* clean aluminum (111) surface, reaction Co(C5H5)(CO)* → Co(C5H5)* + CO* (further dissociation; following CoCp(CO)2 → Co(C5H5)(CO)* + CO*; the grafted Co is bonded to three Al of the surface), 1.10 nm² cell: transition-state theory on r²SCAN+rVV10 (remark: not checked against measurements) log10 of the rate constant of crossing the barrier in s⁻¹ (100 °C) 4.7, log10 of the rate constant of crossing the barrier in s⁻¹ (200 °C) 6.4, log10 of the rate constant of crossing the barrier in s⁻¹ (300 °C) 7.5, log10 of the rate constant of crossing the barrier in s⁻¹ (400 °C) 8.3